Calculated properties

- Ca$_{36}$SnN$_{12}$Te$_{17}$ (C2, monoclinic): r2SCAN meta-GGA density 3.92 g/cm³, energy above competing phases 22 meV/atom, cohesive energy 4.14 eV/atom
- Pd$_5$Ge$_3$ (C2/c, monoclinic): r2SCAN meta-GGA volume 15 Å³ per atom
- BaYGe (Pnma), (101) surface: r2SCAN meta-GGA work function 2.0 eV
- SbTe$_5$ (P-3m1, trigonal): r2SCAN+D4 density 6.36 g/cm³, energy above competing phases 46 meV/atom
- Hf$_5$Ir$_3$B (P6$_3$/mcm, hexagonal), (10-12) facet: GGA-PBEsol surface energy 2.0 J/m²
- Ti$_2$FeCo$_3$ (R-3m, rhombohedral): r2SCAN meta-GGA volume 13 Å³ per atom
- TiCo$_2$Ni (P4/mmm, tetragonal), (111) facet: r2SCAN meta-GGA surface energy 2.5 J/m²
- Bi4Ta2O11 (P-1): HSE06 hybrid DFT net moment 0.0 μB per atom
- Ti2CoAl3 (P4/mmm): r2SCAN meta-GGA net moment 0.0 μB per atom
- Co$_9$Sn$_4$Ge$_7$ (R-3m, rhombohedral): r2SCAN meta-GGA energy of formation 0.0 eV per atom
- Al$_{35}$O$_3$N$_{33}$ (P3m1, trigonal): HSE06 hybrid DFT theoretical band gap 4.5 eV
- Th$_3$PaAl$_8$ (P6/mmm, hexagonal): r2SCAN meta-GGA theoretical band gap 0.0 eV